hybrid DFT (HSE06) run on diamond cubic silicon, gold–fluorine defect pair (Au_{Si}–F_{i}), charge +1, spin 1/2, about Cs symmetry, nucleus: F with 1 Si at 1.62 Å, part of the defect, 3.19 Å from the atom with the most spin (remark: rough, as it's sensitive to the k-mesh; in a test radical the isotropic part was over 25% off the all-electron value) finished: isotropic ¹⁹F hyperfine coupling a = -10.5 MHz, axial ¹⁹F hyperfine coupling b (A∥ = a + 2b) = 5.83 MHz
PBE0-D3(BJ) run on gas-phase reaction InH3(NMe3) → InH3 + NMe3 finished: In-N distance to the leaving ligand in the reactant = 2.382 Å, total Wiberg-Mayer bond order to the leaving ligand = 0.35, relaxed force constant of the bond that breaks = 73 N/m, Bader charge on the leaving ligand in the reactant = 0.10 e, electronic dissociation energy to unrelaxed fragments = 105 kJ/mol
RPBE//rev-vdW-DF2 run on reaction Ru(EtCp)(dmpd)* + H* → Ru(EtCp)* + Hdmpd* on Ru(10-15), Hdmpd: 2,4-dimethyl-1,3-pentadiene, dmpd: 2,4-dimethylpentadienyl (remark: the barrier may be far too high, as the path may not begin at the reactant's lowest pose; only an estimate, as no saddle converged) finished: activation barrier from the separately adsorbed reactants = 2.02 eV
HSE06 ΔSCF on r2SCAN+rVV10 geometries run on hydroxylated monoclinic HfO2(-111), with 2.3 terminal OH and 2.3 bridging OH per nm², C atom (bonded to O and 2 C) of intact adsorbed acetylacetone (enol), coverage 0.76 per nm² (remark: not checked against measurements; at best metastable, as a reacted form is lower; a bond of the surface opens) finished: core-level C 1s binding-energy shift (relative to C bonded to O and 2 C in gaseous Hacac, 1.25, 1.43 and 1.50 Å from its heavy neighbours) = -1.81 eV
DFT (r2SCAN) run on low-density a-InGaZnO4 model with ρ = 4.75 g·cm⁻³, Zn atom (neighbours O at 1.93, 1.95, 2.01 and 2.03 Å; nearest metal Zn at 2.81 Å; 2.49 Å from the defect) at an O vacancy (charge +1; the missing O was bonded to 2 In and 1 Ga; nearest metals In at 1.6 Å, Ga at 1.9 Å, Zn at 2.5 Å, In at 2.8 Å and Ga at 3.0 Å) (remark: a learned potential made the glass; this form is never the stable one in HSE06) finished: net s spin on the atom (in its PAW sphere) = -0.003 electrons, net p spin on the atom (in its PAW sphere) = -0.003 electrons, net d spin on the atom (in its PAW sphere) = 0.013 electrons
PBE0-D3(BJ) run on gas-phase reaction AsMe3 + NH3 → AsMe2(NH2) + CH4 finished: magnitude of the transition state's imaginary frequency = 404 cm-1, N-H distance in the transition state (breaking bond) = 1.069 Å, As-C distance in the transition state (breaking bond) = 2.547 Å, C-H distance in the transition state (forming bond) = 1.804 Å, As-N distance in the transition state (forming bond) = 2.048 Å
HSE06 on r2SCAN geometries run on amorphous In-Zn-O with In:Zn = 1:5, O atom (bonded to 4 Zn; 3.21 Å from the defect) (the higher in coupling of 2 such) at an O vacancy (charge 0; the missing O was bonded to 4 Zn; nearest metals Zn at 1.7 Å, Zn at 1.9 Å, Zn at 2.1 Å, Zn at 2.8 Å and Zn at 2.9 Å) (remark: such values missed their lab check; a learned potential made the glass; it may ionize in a larger cell) finished: quadrupole coupling C_Q of ¹⁷O = 1.65 MHz
harmonic transition-state theory on r2SCAN+rVV10//rev-vdW-DF2 run on the reaction BHCl* → BCl* + H* on W(110) (remark: the same calculation in rev-vdW-DF2 missed its lab check on barriers) finished: log10 of the forward rate constant in s⁻¹ (200 °C) = 11.3, log10 of the forward rate constant in s⁻¹ (300 °C) = 11.5, log10 of the forward rate constant in s⁻¹ (400 °C) = 11.7, log10 of the backward rate constant in s⁻¹ (300 °C, per site at unit coverages) = 8.9